Within hybrid DFT (HSE06), an arsenic-for-germanium substitution in cristobalite-like germanium diselenide (I-42d, no. 122) is found to have a d_min(As–Se), q = +1 of 2.34 Å, an As off-site displacement, q = +1 of 0.01 Å, a d_min(As–Se), q = 0 of 2.40 Å, an As off-site displacement, q = 0 of 0.18 Å, a d_min(As–Se), q = -1 of 2.43 Å and an As off-site displacement, q = -1 of 0.46 Å. An arsenic interstitial defect in 2H-molybdenum diselenide was studied in hybrid DFT (HSE06), where its d_min(As–Se), q = +3 equals 2.57 Å, its d_min(As–Se), q = +2 equals 2.57 Å, its d_min(As–Se), q = 0 equals 2.18 Å and its d_min(As–Se), q = -1 equals 2.17 Å.